With r2SCAN+rVV10, we obtain for the (101) surface plane of Au4HgIn3 [Pmm2] a γ_surf of 0.81 J/m^2.